DFT results

formula	space group	system	functional	result
MnPd3Al4	P4/mmm, no. 123	(110) slab, 8.4 Å film	DFT-r2SCAN	density of states within about 0.2 eV of the Fermi level 0.399 states/eV per atom; spin polarisation near the Fermi level -22.07 %; largest spin moment on one atom 3.851 μB
CaMgAgGa	F-43m, no. 216	lithium substitutional on silver (LiAg), 1 in 8	DFT-PBEsol	substitution energy 0.10 eV